{"compound": "In2ZrCl6", "space_group": "C2/m", "method": "PET-MAD-S 1.6 (machine-learned potential)", "remark": "doubtful; without LO-TO splitting", "top zone-centre optical mode [cm-1]": 321}
{"compound": "BaCaPb4", "space_group": "Pnma", "method": "hybrid DFT (HSE06)", "remark": "doubtful: the cell and its end members may not have kept one structure", "alloy formation enthalpy from the Pnma parent compounds BaPb2 and CaPb2 [meV per atom]": 25.09}
{"compound": "CrVO4-type indium phosphate", "space_group": "No. 63", "system": "Ge dopant on an In site (GeIn), on 1 of 6 sublattice sites", "method": "DFT (r2SCAN)", "total magnetic moment per cell [μ_B]": 1, "maximum local spin moment [μ_B]": 0.288}
{"compound": "In2Al2N3As", "space_group": "Pm", "system": "neutral Al-on-In antisite (site 2 of 4), 32-atom cell", "method": "DFT (r2SCAN)", "mean outward NN displacement Δr around the defect [Å]": -0.192, "displacement d_max of the most displaced host atom [Å]": 0.215}
{"compound": "NaBa3BiO6", "space_group": "No. 167", "system": "Ag dopant on a Na site (AgNa), on 1 of 4 sublattice sites", "method": "hybrid DFT (HSE06)", "calculated widest DOS gap near the Fermi level EF [eV]": 2.915, "calculated energy gap between occupied and unoccupied states [eV]": 2.915}
{"compound": "FePd3Cu", "space_group": "Cmcm", "system": "(100) surface, 7.8 Å film", "method": "PET-OMat-S (machine-learned potential)", "surface energy σ [J m⁻²]": 1.63}
{"compound": "Fr2Cs2CuBr3", "space_group": "No. 65", "method": "PET-MAD-S 1.6 (machine-learned potential)", "transverse wave speed cT in a polycrystalline solid [km s⁻¹]": 1.097, "Debye temperature from elastic constants [K]": 99.63}
{"compound": "ferric arsenate", "space_group": "No. 5", "system": "neutral interstitial As (As_i), 24-atom supercell", "method": "DFT-PBEsol", "remark": "doubtful: the moment doesn't fit the electron count, so bands are partly filled on this k-mesh", "total magnetic moment per cell [μ_B]": 0.794, "maximum local spin moment [μ_B]": 3.589}
{"compound": "TiNbMo14", "space_group": "No. 65", "system": "neutral Mo vacancy (VMo) (site 6 of 6), 32-atom supercell, elemental reference states", "method": "optB88-vdW", "remark": "doubtful: it includes the strain energy of another functional's geometry", "ΔEf [eV]": 2.99}
{"compound": "YbPb3 (111) surface", "space_group": "No. 221", "system": "film thickness 8.3 Å", "method": "DFT (r2SCAN)", "mean NN distance [Å]": 3.353}
{"compound": "wurtzstannite copper zinc silicon selenide", "system": "Cd dopant on a Zn site (CdZn), on 1 of 4 sublattice sites", "method": "DFT (r2SCAN)", "lattice constant a [Å]": 7.805, "lattice parameter b [Å]": 6.784, "cell length c [Å]": 6.481, "mean dopant-site bond length (CN = 4) [Å]": 2.641, "change in average atomic volume [%]": 1.513}
{"compound": "Sr2Pd3AuGa4", "space_group": "No. 115", "system": "neutral Sr vacancy (VSr), 30-atom supercell, elemental reference states", "method": "DFT-PBEsol", "ΔEf [eV]": 3.31}
{"compound": "YNiAl4Ge2", "space_group": "No. 166", "method": "SevenNet-0 (machine-learned potential)", "K0 [GPa]": 86}
{"compound": "PrLiIn5", "space_group": "No. 123", "method": "MACE-MPA-0 (machine-learned potential)", "mean atomic volume [Å³ per atom]": 25.1}
{"compound": "Pt2NiCu9", "space_group": "No. 164", "method": "DFT (r2SCAN)", "density of states within about 0.4 eV of the Fermi energy [states/eV per atom]": 0.549}
{"compound": "potassium uranate (001) surface", "space_group": "No. 139", "system": "film thickness 6.6 Å", "method": "hybrid DFT (HSE06)", "ionization potential [eV]": 4.73}
{"compound": "Ti2Ir5Rh", "space_group": "No. 139", "method": "DFT (LDA)", "density of states within about 0.4 eV of the Fermi energy [states/eV per atom]": 0.779}
{"compound": "SrAgCuGe2", "space_group": "No. 119", "method": "r2SCAN+SOC", "heat of formation [eV per atom]": -0.35}
{"compound": "stannite-type CZTSe", "system": "Rh dopant on a Cu site (RhCu), on 1 of 8 sublattice sites", "method": "DFT-PBEsol", "remark": "doubtful: the moment doesn't fit the electron count, so bands are partly filled on this k-mesh", "total magnetic moment per cell [μ_B]": 0.963, "maximum local spin moment [μ_B]": 0.411}
{"compound": "PbCdBr2I2", "space_group": "No. 12", "system": "freestanding sheet, 1-layer-thick film", "method": "r2SCAN+D3(BJ)", "mean NN distance [Å]": 2.925, "z_max − z_min of the atomic positions [Å]": 3.590, "lattice constant a [Å]": 4.304, "lattice parameter b [Å]": 7.555}
{"compound": "ZrV2SnSe8", "space_group": "No. 5", "method": "DFT (LDA)", "magnetic moment per atom [μB per atom]": 0.14}
{"compound": "V2IrC (11-20) surface", "space_group": "No. 160", "system": "film thickness 5.6 Å", "method": "HSEsol", "work function Φ [eV]": 4.28}
{"compound": "CrCuAl2", "space_group": "P4/mmm", "system": "neutral Al-on-Cr antisite, 32-atom cell", "method": "MS-B86bl", "density of states within about 0.4 eV of the Fermi energy [states/eV per atom]": 0.467, "DOS spin polarization near EF [%]": 0.67, "total magnetic moment per cell [μ_B]": 15.56, "maximum local spin moment [μ_B]": 2.611}
{"compound": "distrontium cuprate", "space_group": "No. 71", "system": "Rh dopant on a Sr site (RhSr), on 1 of 10 sublattice sites", "method": "hybrid DFT (HSE06)", "remark": "doubtful: the cell isn't fully relaxed", "substitution energy E_sub [eV]": 3.46}
{"compound": "Ga2BiSbO8", "space_group": "No. 65", "system": "neutral antisite Ga on the Bi sublattice (GaBi), 48-atom supercell", "method": "DFT (r2SCAN)", "mean outward NN displacement Δr around the defect [Å]": -0.104, "displacement d_max of the most displaced host atom [Å]": 0.123}
{"compound": "Ba2LiOsO6", "space_group": "No. 225", "system": "S dopant on an O site (SO), with 4.17% sulfur", "method": "AM05", "density of states within about 0.4 eV of the Fermi energy [states/eV per atom]": 0.495}
{"compound": "La5Pd2Au", "space_group": "I4/mcm", "system": "neutral Au-on-La antisite (14-fold site), 32-atom cell, from the pure elements", "method": "MACE-MPA-0 (machine-learned potential)", "ΔEf [eV]": -1.40}
{"compound": "Ti2Nb2CN3 (110) surface", "space_group": "No. 99", "system": "film thickness 10.8 Å", "method": "hybrid DFT (HSE06)", "remark": "doubtful: it includes the strain energy of another functional's geometry", "surface energy σ [J m⁻²]": 1.30}
{"compound": "Cu3Ge", "space_group": "Pm-3m", "system": "(311) surface, 11.0 Å film", "method": "DFT (r2SCAN)", "density of states within about 0.2 eV of the Fermi energy [states/eV per atom]": 0.328}
{"compound": "Mg2Pd5Ag2Au3", "space_group": "No. 12", "method": "DFT-PBEsol", "density of states within about 0.4 eV of the Fermi energy [states/eV per atom]": 0.384, "alloy formation enthalpy from the C2/m parent compounds Mg2Pd5Au5 and Mg2Pd5Ag5 [meV per atom]": -12.61}
{"compound": "LaIrSn3 (100) surface", "space_group": "No. 107", "system": "film thickness 9.5 Å", "method": "DFT-PBEsol", "remark": "doubtful", "density of states within about 0.2 eV of the Fermi energy [states/eV per atom]": 0.465}
{"compound": "ZrTiGe", "space_group": "No. 46", "method": "DFT (r2SCAN)", "density of states within about 0.4 eV of the Fermi energy [states/eV per atom]": 0.596, "alloy formation enthalpy from the I4/mcm parent compounds Zr2Ge and Ti2Ge [meV per atom]": 43.80}